Simulation summary

* Ag2Au7Ga2 (Immm): DFT-r2SCAN ρλ figure of merit along the worst transport axis 16.9 ×10⁻¹⁶ Ω m²